First-principles data

crystal; method; vibrational zero-point correction to the saddle-point energy for permeation, measured from the free gas [eV]
one Ne atom on free-standing graphene with a six-atom hole (one ring) whose 6 rim atoms each carry one H; r2SCAN+rVV10; 0.034
one Ar atom on free-standing graphene with a ten-atom hole (two fused rings) whose 8 rim atoms each carry one H; r2SCAN+rVV10; 0.016